* gaseous PHCl, name: chlorohydridophosphorus: ωB97M-V//ωB97X-D3(BJ) (remark: not checked against measurements) vertical ionization energy 9.09 eV, adiabatic ionization energy 8.96 eV, vertical electron affinity 1.30 eV, adiabatic electron affinity 1.46 eV, anion vertical detachment energy 1.58 eV
* gaseous WI3, name: tungsten triiodide: B2GP-PLYP-D3(BJ)//ωB97X-D3(BJ) (remark: not checked against measurements) vertical ionization energy 7.41 eV, adiabatic electron affinity 2.21 eV
* gaseous RuF3Cl, name: chlorotrifluororuthenium: ωB97M-V//ωB97X-D3(BJ) (remark: not checked against measurements; a ground state's spin is unsure; spin-contaminated) vertical ionization energy 11.97 eV
* gaseous GeF2, name: difluorogermylene: PBE0-D3(BJ)//ωB97X-D3(BJ) vertical ionization energy 11.74 eV
* gaseous GaH2(NMe3), name: dihydrido(trimethylamine)gallium: r2SCAN-D4//ωB97X-D3(BJ) (remark: not checked against measurements) vertical ionization energy 6.46 eV, adiabatic ionization energy 5.44 eV, adiabatic electron affinity 0.44 eV, anion vertical detachment energy 0.95 eV
* gaseous InMe2(StBu), name: (tert-butanethiolato)dimethylindium: r2SCAN-D4//ωB97X-D3(BJ) (remark: not checked against measurements) vertical ionization energy 8.24 eV, adiabatic ionization energy 7.66 eV, adiabatic electron affinity 0.68 eV, anion vertical detachment energy 1.43 eV
* gaseous SnCl2, name: tin dichloride: B2GP-PLYP-D3(BJ)//ωB97X-D3(BJ) (remark: not checked against measurements) vertical ionization energy 10.20 eV, adiabatic ionization energy 9.97 eV, vertical electron affinity 1.32 eV, adiabatic electron affinity 1.56 eV, anion vertical detachment energy 1.69 eV
* gaseous SiMe(OEt)3, name: triethoxy(methyl)silane: r2SCAN-D4//ωB97X-D3(BJ) (remark: not checked against measurements) vertical ionization energy 9.00 eV, adiabatic ionization energy 8.76 eV
* gaseous Rh(C2H4)(CO), name: carbonyl(ethylene)rhodium: PBE0-D3(BJ)//ωB97X-D3(BJ) (remark: not checked against measurements) vertical ionization energy 8.14 eV, vertical electron affinity 1.27 eV, adiabatic electron affinity 1.51 eV, anion vertical detachment energy 1.68 eV
* gaseous WCp2, name: bis(cyclopentadienyl)tungsten: r2SCAN-D4//ωB97X-D3(BJ) (remark: not checked against measurements) vertical ionization energy 5.88 eV, adiabatic ionization energy 5.82 eV, vertical electron affinity 0.26 eV, adiabatic electron affinity 0.35 eV, anion vertical detachment energy 0.27 eV
* gaseous BMe(OMe)2, name: dimethoxy(methyl)borane: CCSD(T)//ωB97X-D3(BJ) (remark: not checked against measurements) vertical ionization energy 10.68 eV, adiabatic ionization energy 10.12 eV
* gaseous Mn2(CO)10, name: dimanganese decacarbonyl: PBE0-D3(BJ)//ωB97X-D3(BJ) (remark: not checked against measurements; the double hybrid and the other functionals disagree) vertical ionization energy 8.22 eV, adiabatic ionization energy (the cation is rearranged) 7.87 eV, vertical electron affinity 0.86 eV, adiabatic electron affinity 1.84 eV, anion vertical detachment energy 2.35 eV
* gaseous OsF3, name: osmium trifluoride: CCSD(T)//ωB97X-D3(BJ) (remark: not checked against measurements) vertical ionization energy 10.37 eV, adiabatic ionization energy 9.77 eV, vertical electron affinity 2.27 eV, adiabatic electron affinity 2.75 eV
* gaseous ScI2, name: scandium diiodide: CCSD(T)//ωB97X-D3(BJ) (remark: not checked against measurements) vertical ionization energy 7.19 eV, adiabatic ionization energy 6.84 eV, adiabatic electron affinity 1.81 eV
* gaseous GaH2(OEt), name: ethoxodihydridogallium: B2GP-PLYP-D3(BJ)//ωB97X-D3(BJ) (remark: not checked against measurements) vertical ionization energy 10.13 eV, adiabatic ionization energy 9.30 eV, adiabatic electron affinity 0.19 eV, anion vertical detachment energy 1.08 eV
* gaseous HfCl(NMe2), name: chloro(dimethylamido)hafnium: CCSD(T)//ωB97X-D3(BJ) (remark: not checked against measurements; the spin-orbit correction may lower a closed shell slightly too much) vertical ionization energy 6.97 eV, adiabatic ionization energy 6.71 eV, vertical electron affinity 0.37 eV, adiabatic electron affinity 0.54 eV